- Ge•(Si₂Ge) dangling bond near the relaxed Si0.5Ge0.5(001)/SiO2 boundary, 0.5 Å into the Si0.5Ge0.5 from interface 2, total charge 0, reaction: Ge-H + HF → Ge-F + H2: r²SCAN+rVV10 (remark: one path at one site in one model; the products have a lower arrangement; not checked against measurements) final-state energy relative to the isolated neutral passivated site and gas-phase HF 0.24 eV